First-principles data

DFT (r2SCAN) gives CsMgKTe2 (C2/m) a mean distance from K to its 3 nearest neighbours of 3.372 Å.

MS-PBEl predicts that the (110) TiPdZnAl surface (F-43m) (4.4 Å thin film) has a work function of 4.33 eV.

HSE06+D3(BJ) gives Pt substituting for Ag in AgCN4H4 (P-1) (1 in 4) (remark: doubtful) a calculated widest gap near the Fermi level of 1.585 eV.

hybrid DFT (HSE06) predicts that the (11-20) surface of Ru3Co2Ni (P3m1) (7.9 Å film) has a net magnetic moment of 1.11 μB per atom.

DD-RSH-CAM predicts that a substitutional Cu impurity at the Au site in BaAgAuS2 (C2/m) (substitution level 1/6) has a calculated widest gap near the Fermi level of 2.124 eV and a calculated gap between filled and empty levels of 2.124 eV.

DFT (PBEsol) gives a substitutional P impurity at the N site (site 1 of 4) in Y3Sc5N8 (C2/m) (substitution level 1/16) a substitution energy of 2.84 eV.

DFT (PBEsol) predicts that the (110) CoNi2Cu2Al5 surface (P4mm) (6.1 Å thin film) has a calculated band gap of 0.00 eV.

r2SCAN+rVV10 gives a sheet of Bi2Sb2S3Te3 an ionization potential of 5.27 eV.

HISS predicts that VPd (P4/nmm) has a density of states within about 0.2 eV of the Fermi level of 0.674 states/eV per atom.

DFT (r2SCAN) gives the (010) Mo3Ag surface (Cmmm) (4.3 Å thin film) a density of states within about 0.2 eV of the Fermi level of 0.787 states/eV per atom.

SCAN+rVV10 gives the (110) RhPt5 surface (P4/mmm) (7.8 Å thin film) (remark: doubtful: it includes the strain energy of another functional's geometry) a surface energy of 2.51 J/m².

DFT (r2SCAN) predicts that MnPd3PtZn3 (Pmmm) has a net magnetic moment of 0.58 μB per atom.